Computed values

We ran r²SCAN on Ti substituting for Mg in NiAs-type MgTe (P63/mmc) (1 in 36) (remark: doubtful: the run may have ended in a false, metastable or unconverged electronic or spin state) and found that its calculated widest gap near the Fermi level is 0.718 eV and its calculated gap between filled and empty levels is 0.000 eV. In experiments on undoped MgTe (phase not stated), the band gap is 3.49 eV.

When tellurium replacing hafnium in HfS₃ (P2₁/m) (25% Te doping) is calculated with HSE06+D3 (remark: doubtful: the cells may differ in a second way, such as a distortion that only some of them made, so their differences needn't come from the stated change), the calculated widest gap near the Fermi level is 1.726 eV and the calculated gap between filled and empty levels is 1.726 eV. In experiments on undoped HfS3 (ZrSe3 type, P21/m), the optical gap is 2.8 eV (optical absorption).

When a neutral Te-on-S antisite (site 3 of 3) in Ga2TeS (Cm) (36-atom cell) is calculated with HSE06+D3(BJ), the calculated widest gap near the Fermi level is 1.780 eV and the calculated gap between filled and empty levels is 1.780 eV.

When Cd₂Mn₃O₈ (C2/m) is calculated with HSE06 (remark: not the ground state), the calculated widest gap near the Fermi level is 3.205 eV, the calculated gap between filled and empty levels is 3.205 eV and the largest spin moment on one atom is 2.787 μB.